Calculated properties

Calculations on Sr on Si's site in 3C-SiC (F-43m) (charge +2, 2 unpaired electrons, no free-carrier scattering, 1e20 defects/cm³) with r²SCAN + T-matrix and Boltzmann transport (remark: this method missed its lab check on dopants that give free carriers; the defect's scattering is probably a little low; leaves out scattering by the defect's spin or reorientation; may not be converged in the phonon mesh) yield a lattice thermal conductivity κL at 200 K of 222 W/(m·K), a lattice thermal conductivity κL at 400 K of 150 W/(m·K) and a lattice thermal conductivity κL at 600 K of 113 W/(m·K).